Computed values

Crystal, Symmetry, Method, Result
Rb₂OsF₆, I4/mmm, r2SCAN shifted to the HSE06 gap, real part of the refractive index at 589 nm with the electric field perpendicular to c 1.53; index of refraction for c-polarized light (589 nm) 1.54
Pb₂CuCl₆, P2₁/c, r2SCAN+rVV10 shifted to the HSE06 gap, real part of the refractive index for E ∥ b at 589 nm 2.11; refractive index for 589 nm light polarised at an angle of 9° to the a-axis 2.12; refractive index approximately perpendicular to (001) at a wavelength of 589 nm 2.20
SrRhAtO6, P312, r2SCAN shifted to the HSE06 gap, real part of the refractive index at 589 nm with the electric field perpendicular to c 1.79; index of refraction for c-polarized light (589 nm) 2.00
MgTeO₄, Pbcn, r2SCAN shifted to the HSE06 gap, index of refraction for a-polarized light (589 nm) 1.84; real part of the refractive index for E ∥ b at 589 nm 1.92; index of refraction for c-polarized light (589 nm) 1.91
CuUCl₆, C2/m, r2SCAN+rVV10 shifted to the HSE06 gap, refractive index n for 589 nm light polarised at 55° to the c axis 2.25; real part of the refractive index for E ∥ b at 589 nm 2.03; refractive index for 589 nm light polarised at an angle of 35° to the a-axis 4.26
MgCoCm₂O₆, P2₁/c, r2SCAN+U shifted to the HSE06 gap, refractive index n for 589 nm light polarised at 57° to the c axis 2.54; real part of the refractive index for E ∥ b at 589 nm 2.54; refractive index for 589 nm light polarised at an angle of 22° to the a-axis 2.61
HfTiCo₂Sb₂, Pm, r2SCAN shifted to the HSE06 gap, refractive index approximately perpendicular to (001) at a wavelength of 589 nm 6.23; refractive index for 589 nm light polarised at an angle of 5° to the a-axis 6.35; real part of the refractive index for E ∥ b at 589 nm 6.35
Li₃PaO₄, I4/mmm, r2SCAN shifted to the HSE06 gap + spin-orbit coupling, real part of the refractive index at 589 nm with the electric field perpendicular to c 1.89; index of refraction for c-polarized light (589 nm) 1.97
Ca₉B₂C₄Cl₈, Cmcm, r2SCAN shifted to the HSE06 gap, index of refraction for a-polarized light (589 nm) 2.09; real part of the refractive index for E ∥ b at 589 nm 2.07; index of refraction for c-polarized light (589 nm) 2.59
Li₃Y₂BiSe₆, C2/m, r2SCAN shifted to the HSE06 gap, refractive index approximately perpendicular to (001) at a wavelength of 589 nm 2.83; real part of the refractive index for E ∥ b at 589 nm 2.97; refractive index for 589 nm light polarised at an angle of 3° to the a-axis 2.97
KTlGa₂I₄, P2/m, r2SCAN+rVV10 shifted to the HSE06 gap, refractive index approximately perpendicular to (001) at a wavelength of 589 nm 2.57; refractive index for 589 nm light polarised at an angle of 6° to the a-axis 2.59; real part of the refractive index for E ∥ b at 589 nm 2.59
NaLi₂RuH₅, Immm, r2SCAN shifted to the HSE06 gap, index of refraction for a-polarized light (589 nm) 2.02; real part of the refractive index for E ∥ b at 589 nm 2.06; index of refraction for c-polarized light (589 nm) 2.13
PaSeSBr, P3m1, r2SCAN+rVV10 shifted to the HSE06 gap, real part of the refractive index at 589 nm with the electric field perpendicular to c 3.81; index of refraction for c-polarized light (589 nm) 3.18
RbCe2Br7, Cmmm, r2SCAN+U shifted to the HSE06 gap, index of refraction for a-polarized light (589 nm) 1.73; real part of the refractive index for E ∥ b at 589 nm 1.74; index of refraction for c-polarized light (589 nm) 1.70
K₃Sr₂IrO₆, C2/m, r2SCAN shifted to the HSE06 gap, real part of the refractive index for E ∥ b at 589 nm 1.29; index of refraction for a-polarized light (589 nm) 1.73; refractive index along c* at a wavelength of 589 nm 2.12
Gd(SH)₂Br, P2₁/m, r2SCAN+rVV10 shifted to the HSE06 gap, refractive index for 589 nm light polarised at an angle of 36° to the a-axis 2.14; refractive index n for 589 nm light polarised at 23° to the c axis 2.20; real part of the refractive index for E ∥ b at 589 nm 2.21
Cu₂HfBr₆, R3̄, r2SCAN+rVV10 shifted to the HSE06 gap, real part of the refractive index at 589 nm with the electric field perpendicular to c 2.32; index of refraction for c-polarized light (589 nm) 2.20
CaSn₂I₆, R3̄m, r2SCAN+rVV10 shifted to the HSE06 gap, real part of the refractive index at 589 nm with the electric field perpendicular to c 2.67; index of refraction for c-polarized light (589 nm) 2.58
GeSeCl₂, Pnna, r2SCAN+rVV10 shifted to the HSE06 gap, index of refraction for a-polarized light (589 nm) 2.11; real part of the refractive index for E ∥ b at 589 nm 2.09; index of refraction for c-polarized light (589 nm) 1.98
Sr₂₂Nb₁₀O₄₇, P1, r2SCAN shifted to the HSE06 gap, refractive index n for 589 nm light polarised at 17° to the c axis 1.95; real part of the refractive index at 589 nm with the electric field 13° off the b axis 1.96; refractive index for 589 nm light polarised at an angle of 25° to the a-axis 1.98
Li₄AgCrCl₈, Cmmm, r2SCAN+U shifted to the HSE06 gap, index of refraction for a-polarized light (589 nm) 1.84; real part of the refractive index for E ∥ b at 589 nm 1.85; index of refraction for c-polarized light (589 nm) 1.87
Zr3SeCl7, P3m1, r2SCAN+rVV10 shifted to the HSE06 gap, real part of the refractive index at 589 nm with the electric field perpendicular to c 2.40; index of refraction for c-polarized light (589 nm) 2.19
MgAs₂O₆, P3̄1m, r2SCAN shifted to the HSE06 gap, real part of the refractive index at 589 nm with the electric field perpendicular to c 1.88; index of refraction for c-polarized light (589 nm) 1.80
Na₃Mn₂SbO₆, C2/m, r2SCAN+U shifted to the HSE06 gap, refractive index along c* at a wavelength of 589 nm 1.80; real part of the refractive index for E ∥ b at 589 nm 1.88; index of refraction for a-polarized light (589 nm) 1.88
LiZnCrF₆, P3̄1c, r2SCAN+U shifted to the HSE06 gap, real part of the refractive index at 589 nm with the electric field perpendicular to c 1.55; index of refraction for c-polarized light (589 nm) 1.54
RbNaUCl₆, P3̄1c, r2SCAN+U shifted to the HSE06 gap, real part of the refractive index at 589 nm with the electric field perpendicular to c 1.63; index of refraction for c-polarized light (589 nm) 1.62
SrHfO3, P4/mbm, r2SCAN shifted to the HSE06 gap, real part of the refractive index at 589 nm with the electric field perpendicular to c 1.98; index of refraction for c-polarized light (589 nm) 1.99
Ag(NO3)2, C2/c, r2SCAN+rVV10 shifted to the HSE06 gap, real part of the refractive index for E ∥ b at 589 nm 1.65; refractive index for 589 nm light polarised at an angle of 6° to the a-axis 1.38; refractive index approximately perpendicular to (001) at a wavelength of 589 nm 1.31
Ba2SrSi6O12N2, P-3, r2SCAN shifted to the HSE06 gap, real part of the refractive index at 589 nm with the electric field perpendicular to c 1.70; index of refraction for c-polarized light (589 nm) 1.71
Rb2Np2ZrS6, C2/m, r2SCAN+rVV10 shifted to the HSE06 gap, real part of the refractive index for E ∥ b at 589 nm 2.48; index of refraction for a-polarized light (589 nm) 2.83; refractive index along c* at a wavelength of 589 nm 2.24
AgAlSiTe₄, I4̄, r2SCAN+rVV10 shifted to the HSE06 gap, real part of the refractive index at 589 nm with the electric field perpendicular to c 3.30; index of refraction for c-polarized light (589 nm) 3.31
NaNdS₂, R3̄m, r2SCAN shifted to the HSE06 gap, real part of the refractive index at 589 nm with the electric field perpendicular to c 2.40; index of refraction for c-polarized light (589 nm) 2.25